Pd1 Pt1 Si2 (Pmc2$_1$, no. 26) was studied in GGA-PBE, where its longest center-to-vertex distance in the Pd coordination polyhedron equals 2.940 Å.